Computed values

RPBE ΔSCF on r2SCAN+rVV10 geometries gives an N atom (bonded to 2 C and Hf; one of 2 alike) of intact adsorbed HfCp(NMe2)3 on Ru(0001), with a quarter layer of O in hcp hollows (2×2) (coverage 0.99 per nm²) (remark: its lab check passed, but had no case like this; the hole is probably overscreened in this small cell) a core-level N 1s binding energy (from the Fermi level, calibrated to one measured line) of 397.74 eV.

r2SCAN ΔSCF on r2SCAN+rVV10 geometries gives an N atom (bonded to 2 H and N) of gaseous tert-butylhydrazine (tBuNHNH2) (free molecule) a core-level N 1s binding energy (from the vacuum level, calibrated to one measured line) of 405.42 eV, a core-level N 1s binding-energy shift (relative to N bonded to 3 H in gaseous NH3) of -0.10 eV, an initial-state part of the N 1s shift (relative to N bonded to 3 H in gaseous NH3) of 0.74 eV and a final-state (screening) part of the N 1s shift (relative to N bonded to 3 H in gaseous NH3) of -0.84 eV.

HSE06 ΔSCF on r2SCAN+rVV10 geometries predicts that an N atom (in C5H15N2Si; bonded to 2 C and Si; one of 2 alike) of the adsorbed product of the step N-H* + SiMe2(NMe2)2 → N-SiMe(NMe2)2* + CH4 on β-Si3N4(0001) with 6.0 NH2 and 6.0 NH per nm² (coverage 0.67 per nm²) (remark: its lab check passed, but had no case like this; the product may have lower forms) has a core-level N 1s binding energy (from the vacuum level of the adsorbate-free surface, calibrated to one measured line) of 402.50 eV and a core-level N 1s binding-energy shift (relative to the substrate's own line) of 2.07 eV.

r2SCAN ΔSCF on r2SCAN+rVV10 geometries gives an N atom (bonded to H, N and C, and to Cu of the surface) of intact adsorbed MeNHNH2 on uncovered (111) face of copper (θ = 1.14 nm⁻²) (remark: its lab check passed, but had no case like this) a core-level N 1s binding energy (from the Fermi level, calibrated to one measured line) of 400.92 eV.